Calculated properties

formula	case	theory	remark	result
pair of neutral Rb and Sn atoms in vacuum	lowest-energy electronic solution found, classical scattering integral over the repulsive part of the pair potential, Sn impact on Rb at rest, energy as E_lab	scalar-relativistic r²SCAN	not checked against measurements	nuclear stopping cross section (at 239 eV) 623 eV Å²; nuclear stopping cross section (at 717 eV) 1140 eV Å²; nuclear stopping cross section (at 2389 eV) 2110 eV Å²; nuclear stopping cross section (at 7167 eV) 3310 eV Å²
an isolated pair of neutral Ti and Mo atoms	lowest electronic state found, classical scattering by the repulsive part of the potential, Mo striking Ti at rest, by laboratory energy	scalar-relativistic r²SCAN	not checked against measurements	nuclear stopping cross section (at 300 eV) 483 eV Å²; nuclear stopping cross section (at 901 eV) 945 eV Å²; nuclear stopping cross section (at 3005 eV) 1770 eV Å²; nuclear stopping cross section (at 9014 eV) 2670 eV Å²
an isolated pair of neutral Tc and Rh atoms	lowest electronic state found, classical scattering by the repulsive part of the potential, Tc striking Rh at rest, by laboratory energy	scalar-relativistic r²SCAN	not checked against measurements	nuclear stopping cross section (at 195 eV) 434 eV Å²; nuclear stopping cross section (at 585 eV) 879 eV Å²; nuclear stopping cross section (at 1951 eV) 1740 eV Å²; nuclear stopping cross section (at 5854 eV) 2830 eV Å²
pair of neutral Rh and Pd atoms in vacuum	lowest-energy electronic solution found, classical scattering integral over the repulsive part of the pair potential, Pd impact on Rh at rest, energy as E_lab	scalar-relativistic r²SCAN	not checked against measurements	nuclear stopping cross section (at 203 eV) 482 eV Å²; nuclear stopping cross section (at 610 eV) 945 eV Å²; nuclear stopping cross section (at 2034 eV) 1850 eV Å²; nuclear stopping cross section (at 6102 eV) 3060 eV Å²